cubic Ir [Fm-3m], Hf diffusion by exchange with a vacancy, on Ir's site, paired with a vacancy of Ir by optB86b-vdW on r2SCAN geometries (remark: the same calculation in r2SCAN missed its lab check on differences between solutes) -> activation energy of diffusion with equilibrium vacancies 4.21 eV, activation energy of diffusion at a fixed vacancy concentration 2.46 eV